Formula, Space group, System, measured, Theory, Remark, Result
Ru3RhAl4, "P4/mmm, tetragonal", "Cd-on-Al substitution (CdAl) (next to 4 Rh and 4 Ru), site fraction 1/16", -, r2SCAN meta-GGA, -, a-axis length 2.993 angstrom; lattice parameter c 12.01 angstrom; average of the 8 shortest interatomic distances from the doping site 2.666 angstrom; change in average atomic volume 1.534 %
CaCdNb4O12, "C2/m, monoclinic", -, -, DFT (PBEsol), -, conduction-band effective mass 1.47 m₀
Zn2GeSi2O8, "C2/m, monoclinic", "neutral Si-on-Zn antisite (SiZn), 39 atoms per supercell", -, SOGGA11-X, doubtful, calculated maximum bandgap in the neighbourhood of the Fermi energy 4.022 eV
LaPd4Ag2, "I4/mmm, tetragonal", "neutral Ag monovacancy (VAg), 28-atom simulation cell, with respect to the elemental phases", -, HSE06 hybrid DFT, doubtful: it includes the strain energy of another functional's geometry, defect formation energy 1.42 eV
Ta3W2Mo, "P4/mmm, tetragonal", -, -, MACE-MPA-0 (machine-learned potential), -, V/N 17.0 A^3/atom
Pd2TeSe6(0001), "P-31m, trigonal", film thickness 19.4 Å, -, DFT (PBEsol), -, γ_surf 0.26 J m-2
Na3BrI2(010), "Immm, orthorhombic", film thickness 9.4 Å, -, TASK, -, ionisation energy 6.13 eV
CaAg2In(110), "Fm-3m, cubic", film thickness 4.9 Å, -, DFT (PBEsol), -, γ_surf 0.70 J m-2
rutile germanium oxide, -, -, band gap 4.6 eV (rutile), HSE06 hybrid DFT, -, calculated maximum bandgap in the neighbourhood of the Fermi energy 3.777 eV; calculated ε(lowest unoccupied) − ε(highest occupied) 3.777 eV
LaYS2, "R-3m, rhombohedral", "neutral S monovacancy (VS), 28 atoms per supercell", -, HSE06 hybrid DFT, -, DOS within ~0.4 eV of EF 0.415 states/eV per atom
Fe2Ge, -, "(110) surface slab, thickness of about 11 Å, with substitution of the outermost Fe by Mn", -, r2SCAN meta-GGA, doubtful, E_vac − EF 4.11 eV
K2SrZn2S4, "C2/m, monoclinic", "neutral Sr interstitial (Sr_i), 27-atom simulation cell, with respect to the elemental phases", -, HSE06 hybrid DFT, doubtful: it includes the strain energy of another functional's geometry, defect formation energy 1.05 eV
rock salt strontium monotelluride, "Fm-3m, cubic", -, -, PBEsol+D3(BJ), -, V/N 34.5 A^3/atom
L10 CoNi(110), "P4/mmm, tetragonal", film thickness 8.6 Å, -, r2SCAN meta-GGA, -, magnetization M 1.33 μB per atom
IrCuAl2, "Cmme, orthorhombic", "Zn-on-Al substitution (ZnAl) (14-fold site), site fraction 1/24", -, DFT (PBEsol), doubtful, energy of substitution 0.53 eV
TiTaNb2Co8, "P-4m2, tetragonal", "neutral Nb-on-Co antisite (NbCo) (site 2 of 2), 24-atom simulation cell, with respect to the elemental phases", -, r2SCAN meta-GGA, doubtful, defect formation energy 0.70 eV
Co3Pt4Cu(110), "P4/mmm, tetragonal", film thickness 3.8 Å, -, DFT (PBEsol), -, DOS within ~0.2 eV of EF 1.266 states/eV per atom; spin polarisation near the Fermi level -64.67 %; highest spin magnetic moment among all atomic sites 2.088 Bohr magnetons
Ti3Rh2NiGaAl2, Amm2, "neutral N interstitial, 27-atom cell", -, r2SCAN+rVV10, -, DOS within ~0.4 eV of EF 0.488 states/eV per atom
Cr3Al4, "I4/mmm, tetragonal", -, -, r2SCAN meta-GGA, -, a-axis length 2.998 angstrom; lattice parameter c 20.80 angstrom
Ti4CoCu3(100), "I4mm, tetragonal", film thickness 4.3 Å, -, r2SCAN+rVV10, -, DOS within ~0.2 eV of EF 0.904 states/eV per atom
hexagonal tantalum heminitride, "P-31m, trigonal", "P-on-N substitution (PN) (site 2 of 2), site fraction 1/9", -, HSE06 hybrid DFT, -, DOS within ~0.4 eV of EF 0.294 states/eV per atom
TaW3MoN5, "P3m1, trigonal", "Cl-on-N substitution (ClN) (site 1 of 5), site fraction 1/20", -, WC, -, DOS within ~0.4 eV of EF 0.452 states/eV per atom
Ba2Pt6SnGe, "C2/m, monoclinic", "neutral Ge-on-Pt antisite (GePt) (site 2 of 2), 30-atom simulation cell, with respect to the elemental phases", -, HSE06 hybrid DFT, doubtful: it includes the strain energy of another functional's geometry, defect formation energy 1.03 eV
IrBiS, "Pca21, orthorhombic", -, -, HSE06 hybrid DFT, -, conduction-band effective mass 0.91 m₀